Calculated properties

triclinic AlCl₄ in P1̄ was studied in DFT-HSE06, where its calculated smallest direct gap equals 4.55 eV and its calculated E_gap with SO coupling equals 4.49 eV.
Within DFT-HSE06, BaCdSbCl in P4/nmm is found to have a calculated smallest direct gap of 0.39 eV, a calculated E_gap with SO coupling of 0.17 eV and a calculated smallest direct gap including spin–orbit coupling (SOC) of 0.17 eV.
monoclinic Ba₂Mn₂As₂O in C2/m was studied in GW (G0W0@r2SCAN), where its calculated smallest direct gap equals 1.59 eV, its calculated E_gap with SO coupling equals 1.56 eV, its quasi-particle pole strength at the valence band top equals 0.72 and its CBM quasiparticle weight Z equals 0.75.
monoclinic Li₄NiMn₃(PO₄)₄ in Pm was studied in r2SCAN+U, where its calculated smallest direct gap equals 2.97 eV.
tetragonal HgFeBr₄ in P4̄2c was studied in DFT-HSE06, where its calculated smallest direct gap equals 2.45 eV and its calculated E_gap with SO coupling equals 2.27 eV.
Within DFT-HSE06, trigonal KNaPbF₆ in P3̄1c is found to have a calculated smallest direct gap of 5.84 eV, a calculated E_gap with SO coupling of 5.84 eV and a calculated smallest direct gap including spin–orbit coupling (SOC) of 5.84 eV.
Within DFT-HSE06, monoclinic TlGeCl₃ in P2₁/m is found to have a calculated smallest direct gap of 4.00 eV, a calculated E_gap with SO coupling of 3.87 eV and a calculated smallest direct gap including spin–orbit coupling (SOC) of 3.90 eV.
triclinic MnMoF₆ in P1̄ was studied in DFT-HSE06, where its calculated smallest direct gap equals 2.35 eV.